Computed values

* ditungsten nitride [I41/amd], substrate-free layer, 0.38 nm thick, parallel to the (101) plane, [010] transport at 300 K, slab of 6 atomic layers with two tungsten-terminated surfaces, each cleaved 0.94 Å above the subsurface N/W layer: RPBE on rescaled r²SCAN geometries (remark: not checked against measurements) ballistic conductance per unit width for a Fermi level shift of -0.2 eV 3.19 G₀/nm, ballistic conductance per unit width for a Fermi level shift of -0.1 eV 2.97 G₀/nm, ballistic conductance per unit width for a Fermi level shift of +0.1 eV 3.45 G₀/nm, ballistic conductance per unit width for a Fermi level shift of +0.2 eV 3.37 G₀/nm
* ferroelectric orthorhombic (Pca2_1) Hf0.5Zr0.5O2(111) sandwiched between short-circuited Pt(111) electrodes, 6 cation planes thick, ordered alloy, fcc Pt strained to fit the film, abrupt single-domain model, polarization counted from cubic fluorite, with Nb in place of all the outermost cations and 1/2 O added for each outermost cation at its top interface, polarized toward the top interface: r²SCAN+rVV10 (remark: not checked against measurements; an electrode reconstructed; the film became distorted at an interface) zero-field surface-normal polarization of the local structure at mid-thickness (cubic fluorite taken as P = 0) 30.7 μC/cm², through-thickness strain in the middle of the film relative to bulk strained to the same in-plane lattice -0.6 %